Calculated properties

formula & space group & case & method & remark & result & lab value \\
\hline
Pd Σ5(310) with S & - & - & VASP (PBEsol) & - & excess energy per unit grain boundary area 0.040 J m-2; average segregation energy -1.55 eV per solute; segregation energy ΔE_seg for the least favourably bound solute atom -1.55 eV; expansion normal to the grain boundary 0.750 Å & - \\
tetragonal ScNi₄Al₈ & I4/mmm & - & DFT-r2SCAN & - & formation enthalpy -0.61 eV atom⁻¹ & - \\
hexagonal LaPtTl & P-62m & - & DFT-r2SCAN & - & density 12.14 g/cm^3; energy relative to competing phases -18 meV per atom; atomization energy per atom 4.83 eV atom⁻¹; DOS at EF 0.68 per eV per atom & - \\
Ca3PBr3 & Pm-3m & - & DFT-r2SCAN & - & mean atomic volume 28.8 A^3/atom & - \\
tetragonal LiThPbSb & P4/nmm & - & r2SCAN+rVV10 & - & density 9.02 g/cm^3; energy relative to competing phases -1 meV per atom; atomization energy per atom 4.17 eV atom⁻¹; DOS at EF 0.15 per eV per atom & - \\
tetragonal CsThRu₄As₄ & P4/mmm & - & DFT-PBE & - & formation enthalpy -0.52 eV atom⁻¹ & - \\
trigonal NaLiMoO₄ & P31c & - & DFT-r2SCAN & - & formation enthalpy -2.25 eV atom⁻¹ & - \\
thortveitite-type zinc pyrophosphate & - & - & DFT-r2SCAN & - & density 4.28 g/cm^3; energy relative to competing phases 10 meV per atom; atomization energy per atom 4.87 eV atom⁻¹ & Zn2P2O7 (α, C2/c): density 4.1 g/cm³ (directly measured density) \\
trigonal BaAlSiH & P3m1 & - & DFT-r2SCAN & - & mean atomic volume 21.2 A^3/atom & - \\
TlBF4 & Pnma & - & r2SCAN+rVV10 & - & density 5.47 g/cm^3; energy relative to competing phases -154 meV per atom; atomization energy per atom 4.88 eV atom⁻¹ & - \\
cubic Ag₃NbSe₄ & P-43m & - & r2SCAN with spin-orbit coupling & - & spin-orbit split-off energy ΔSO (r2SCAN) 0.065 eV; VBM spin splitting (r2SCAN) 0.000 meV; CB-edge spin splitting Δc from r2SCAN 0.000 meV; Rashba coupling strength αR at the bottom of the conduction band in r2SCAN 0.03 eV Å; valley splitting at the valence band maximum (r2SCAN) 0.000 meV & - \\
trigonal Ca₃H₂F₄ & P-3m1 & - & r2SCAN+rVV10 & - & density 2.77 g/cm^3; energy relative to competing phases 17 meV per atom; atomization energy per atom 4.73 eV atom⁻¹ & - \\
monoclinic GdBrCl₂ & Cm & - & r2SCAN+rVV10 & - & calculated offset of the lowest direct gap above the band gap Eg in a free-standing single layer 0.00 eV; depth of the highest occupied state below the vacuum level in an isolated layer 8.15 eV; ΔE_vac across an isolated layer 0.00 eV; calculated band gap increase from bulk to freestanding monolayer 0.14 eV; areal magnetization of an isolated monolayer 0 μB per nm² & - \\
Ti5N4 & I4/mmm & - & DFT-r2SCAN & - & magnetic moment per atom 0.00 Bohr magnetons per atom & - \\
orthorhombic lithium tetrachlorozincate (Li₂ZnCl₄) & Cmmm & - & TASK & - & calculated TASK lowest direct band gap minus fundamental band gap 0.00 eV & - \\
β-gallium(III) oxide & - & - & DD-r2SCANH with spin-orbit coupling & - & Eg^dir − Eg (DD-r2SCANH) 0.01 eV & - \\
orthorhombic Tb₆Ni₂Pb & Immm & - & DFT-r2SCAN & 4f moments left out & magnetic moment per atom 0.00 Bohr magnetons per atom & - \\
monoclinic ScInF₆ & P2/c & - & r2SCAN+rVV10 & - & formation enthalpy -3.55 eV atom⁻¹ & - \\
(001)-oriented tetragonal LaMgSi surface & I4/mmm & - & DFT-r2SCAN & - & work function 2.51 eV & - \\
OV⁰ in strained 3C-SiC (3 side C atoms, ε = (+2, +2, −2)%) & - & - & ΔSCF r2SCAN & - & ZPL 0.8541 eV & - \\
Cs2S3 & Cmc21 & - & DFT-HSE06 & - & calculated direct gap Eg^dir 2.47 eV & - \\
triclinic lutetium thiophosphate (LuPS₄) & P-1 & (01-1) surface plane & r2SCAN+rVV10 & - & surface energy σ 0.25 J m-2 & - \\
monoclinic Zn₃S₂F₂ & C2/c & - & r2SCAN+rVV10 & - & density 4.36 g/cm^3; energy relative to competing phases 41 meV per atom; atomization energy per atom 3.49 eV atom⁻¹ & - \\
orthorhombic LaOs₂C₂ & Fddd & - & DFT-r2SCAN & - & density 12.53 g/cm^3; atomization energy per atom 7.11 eV atom⁻¹; DOS at EF 0.499 per eV per atom & - \\
Au on 2-plane ZnS on GaP(110) & - & - & DFT-PBEsol & - & base-10 logarithm of the density of mid-gap states 13.34 per eV and cm²; interfacial work of separation 1.26 J m-2; Schottky barrier pinning factor (S) 0.23 & - \\
RbInBr2 & I41/amd & - & r2SCAN+rVV10 & - & magnetic moment per atom 0.00 Bohr magnetons per atom & - \\
orthorhombic tantalum oxytrifluoride (TaOF₃) & Cmcm & - & r2SCAN+rVV10 & - & formation enthalpy -3.42 eV atom⁻¹ & - \\
calculated CH₂Cl(CH₃) structure & - & - & Quantum ESPRESSO (B86bPBE-XDM) & - & lattice energy 37.9 kJ/mol; molar specific volume 51.2 cm³/mol; density 1.26 g/cm^3 & - \\
hexagonal protactinium monocarbide (PaC) & P6₃/mmc & (0001) surface plane & r2SCAN+rVV10 & - & surface energy σ 1.14 J m-2 & - \\
rock-salt zirconium nitride & Fm-3m & - & DFT-r2SCAN & - & density 7.25 g/cm^3; atomization energy per atom 7.18 eV atom⁻¹; DOS at EF 0.32 per eV per atom & density 7290 kg/m³ (theoretical pore-free density), cohesive energy 7.51 eV per atom (cubic, atomization energy from thermochemical data at 298 K) \\
(210)-oriented orthorhombic zirconium ruthenium phosphide surface & - & - & PET-MAD (on structures that it relaxed, not DFT) & - & dissociative adsorption barrier of gas-phase N₂ (MLIP, on MLIP-relaxed structures) 0.96 eV; MLIP activation barrier Ea for dissociation of adsorbed N₂ at MLIP-optimized geometries 1.75 eV & - \\
cubic CoAcO₃ & Pm-3m & without spin polarization & DFT-r2SCAN & - & mean atomic volume 11.5 A^3/atom & - \\